Calculated properties

r2SCAN with spin–orbit coupling gives In4SeS5 in Pmmn (remark: The undoped crystal's own electrons and holes change the coefficient by 10 μV/K or more up to 10¹⁹ per cm³ at 900 K, and the second set's often at heavier doping and lower temperature too. Those values hang on the gap, and on giving electrons and holes the same relaxation time. r2SCAN usually makes a gap too narrow. HSE06 gives these bands a gap of 1.27 eV) a S (undoped, τ ∝ 1/DOS, 600 K) of -656 μV K⁻¹ and a S (undoped, τ ∝ 1/DOS, 900 K) of -420 μV K⁻¹.